## MgAl2SnN4 in P-421c
DFT-r2SCAN results
ΔE_f: -0.97 eV atom⁻¹

## Mn₂FeOs₂Ir in P4/mmm
DFT-r2SCAN results
average volume per atom: 13.3 Å^3/atom

## Ti2CuAuSi2 in P-4m2, (110) surface
DFT-r2SCAN results
E_surf: 1.42 J m-2

## GeTe in R3̄m
r2SCAN+rVV10 results
computed difference between the minimum direct gap and the fundamental band gap of the freestanding monolayer: 0.41 eV
depth of the highest occupied state below the vacuum level in an isolated layer: 5.49 eV
ΔE_vac across an isolated layer: 0.06 eV
computed ΔE_g (free-standing 1L − bulk): 2.02 eV
isolated-layer net areal moment density m/A: 0 μB per nm²

## Pt₅Zn₃(110) slab in Cmmm
DFT-r2SCAN results
E_surf: 1.74 J m-2

## Cu₅O₆ in C2/m
r2SCAN+U+rVV10 results
ΔE_f: -0.65 eV atom⁻¹

## Cs2MgBeAs2 in Ibam
optB86b-vdW results
ΔE_f: -0.54 eV atom⁻¹

## AlCrS₃ in P3m1
r2SCAN+rVV10 results
average volume per atom: 19.3 Å^3/atom

## LiMg₆InTe₈(010) slab in Imm2
r2SCAN+rVV10 results
E_surf: 0.42 J m-2

## Li2Al2VO5 in P-1
DFT-r2SCAN results
modulus of rigidity (G): 117 GPa
modulus of elasticity in tension: 284 GPa

## K7Tl3Hg9MoS20 in C2
r2SCAN+rVV10 results
modulus of rigidity (G): 11 GPa
modulus of elasticity in tension: 28 GPa

## Bi2Sn3Se6 in R-3m
r2SCAN+rVV10 results
theoretical density: 6.74 g/cc
energy above the convex hull of competing phases: 21 meV/atom
E_coh per atom: 3.30 eV atom⁻¹
observed: Bi2Sn3Se6 (cubic, Fm-3m): density = 6.5578 g/cm³ (calculated from X-ray cell)